Simulation summary

[ωB97X] CuGaI4 (copper gallium iodide) in I-4, under 2 GPa pressure: calculated smallest direct gap = 7.361 eV
[DFT (PBEsol)] Ga2NSb in Pmc21, at 2 GPa: atomic volume = 18.1 Å3/atom